When Al(Me-amd)I adsorbed on Al-terminated NiAl(100) (Me-amd: N,N'-dimethylacetamidinate) is calculated with rev-vdW-DF2 (remark: some starts fell apart, so it may be short-lived), the shortest bond from adsorbate Al to surface Al is 2.50 Å, the shortest bond from adsorbate N to surface Al is 2.00 Å, the shortest bond from adsorbate C to surface Al is 2.04 Å, the Al-N bond length within the adsorbate is 1.96 Å, the longest C-N bond length within the adsorbate is 1.56 Å and the Al-C bond length within the adsorbate is 2.51 Å.
When AlH(CH3)* on Al-terminated D0₂₃ (tI16) ZrAl3(110) is calculated with rev-vdW-DF2, the shortest bond from adsorbate Al to surface Al is 2.66 Å, the shortest bond from adsorbate Al to surface Zr is 2.79 Å, the shortest bond from adsorbate H to surface Al is 1.72 Å, the Al-C bond length within the adsorbate is 1.97 Å, the C-H bond length within the adsorbate is 1.10 Å and the Al-H bond length within the adsorbate is 1.86 Å.
We ran rev-vdW-DF2 on Al(C2H5)3 adsorbed on Al-terminated θ-CuAl2(001) precovered with 2.2 Me-amd per nm² (1.83 nm² cell, Me-amd: N,N'-dimethylacetamidinate) (remark: the surface itself rearranges; the layer has a lower arrangement that the search missed) and found that its shortest bond from adsorbate Al to surface Al is 2.83 Å, its Al-C bond length within the adsorbate is 2.01 Å and its longest C-C bond length within the adsorbate is 1.54 Å.